bare ruthenium(0001), tetrakis(ethylmethylamido)hafnium adsorbed on a full inhibitor layer of pyridine (bound by pyridine → pyridine*; 2.5 per nm²), less one molecule per cell,, lateral cell area: 1.57 nm² by transition-state theory on r2SCAN+rVV10 (remark: not checked against measurements; with estimated vibrations) → Arrhenius activation energy for molecular desorption (250 °C) 1.30 eV, log10(A_des / s⁻¹) for molecular desorption at 250 °C 20.4, log10 of the rate coefficient for molecular desorption in s⁻¹ at 150 °C 5.0, log10 of the rate coefficient for molecular desorption in s⁻¹ at 250 °C 8.0, log10 of the rate coefficient for molecular desorption in s⁻¹ at 350 °C 9.9
wurtzite BeO (P63mc), Cl on O's site, charge +1, no free-carrier scattering, 1e20 defects/cm³, averaged over directions by HSE06 (partly with r2SCAN force constants) + T-matrix and Boltzmann transport (remark: the same calculation in r2SCAN missed its lab check on dopants that give free carriers; the defect's scattering is probably a little low) → phonon thermal conductivity k_ph at room temperature for a Casimir length of 20 nm 45.2 W/(m·K), phonon thermal conductivity k_ph at room temperature for a Casimir length of 100 nm 98.6 W/(m·K), phonon thermal conductivity k_ph at room temperature for a Casimir length of 1000 nm 161 W/(m·K)